Computed values

PBEsol run on Au8TaZr (Cmmm, #65) finished: density of states within about 0.2 eV of the Fermi energy = 0.508 states/eV per atom
PBEsol run on SnLa (Cmcm, #63) finished: cell volume per atom = 31 Å³/atom
TASK run on K3CsH4O4 (P1, #1) finished: calculated band gap = 6.9 eV
LDA run on YScGaN3 (P3m1) (remark: doubtful: it includes the strain energy of another functional's geometry) finished: enthalpy of formation = -1.7 eV per atom
r²SCAN run on Zr3N4 (C2/m) finished: crystal density = 5.754 g/cm³, mean NN distance = 2.172 Å, length of lattice vector a = 10.70 Å, cell length b = 3.243 Å, c lattice constant = 5.702 Å, conventional unit cell angle β = 105.9 deg; vs lab value: Zr3N4 (phase not stated): density = 5.9 g/cm³
WC run on Al2Zn2La (P4/mmm, #123) (remark: without LO-TO splitting) finished: top zone-centre optical mode = 323 1/cm
LDA run on Cd4SSe2Te (R3m, #160), -2% isotropic strain within the (10-10) plane finished: cell volume per atom = 28 Å³/atom
LDA run on RhMo3 (Pm-3n, #223) finished: density of states within about 0.2 eV of the Fermi energy = 1.300 states/eV per atom
PBEsol run on SnAu4Mg3 (Im-3m, #229) (remark: without LO-TO splitting) finished: top zone-centre optical mode = 235 1/cm
PBEsol run on Gd3GaO (Pm-3m), -3.6% uniaxial strain along [001], other dimensions held (remark: not the ground state) finished: mean NN distance = 2.498 Å, shortest center-to-vertex distance in the Gd coordination polyhedron = 2.265 Å, distance from Gd to its farthest first-shell neighbor = 2.349 Å
r²SCAN run on MgZn2S2Te (Imm2) (remark: without LO-TO splitting) finished: top zone-centre optical mode = 347 1/cm
LDA run on SnGeSi6 (Cm) finished: enthalpy of formation = 0.1 eV per atom
SevenNet-l3i5 (machine-learned potential) run on PbMoY (P4/nmm, #129) (remark: doubtful: it relaxed to a cell whose proportions differ from the given one's by over 8%) finished: cell volume per atom = 24 Å³/atom
r²SCAN run on Al3GaInAs5 (Imm2, #44) finished: cell volume per atom = 24 Å³/atom
LDA run on PbSiTeO6 (P312, #149), using the PbGeTeO6 cell parameters finished: average high-frequency dielectric constant = 4.376, n_avg (long-wavelength limit, mean over directions) = 2.092, ne − no = -0.030
HSE06 run on Al4InNAs4 (R3m, #160) finished: calculated lowest direct band-gap energy E_dir = 0.498 eV